clean strained-Si (001) surface (2×1, +3.0% in-plane strain), reaction PH3(g) → PH2* + H* (dissociative adsorption) at the two atoms of one dimer (bare Si and bare Si), 2.51 nm² cell | r2SCAN+rVV10 | transition-state interatomic distance of the P–Si bond made in the reaction: 2.28 Å | transition-state interatomic distance of the H–Si bond made in the reaction: 2.07 Å | TS bond length of the P–H bond that is cleaved: 1.56 Å | lower bound on the imaginary mode frequency at the first-order saddle point: 906 cm^-1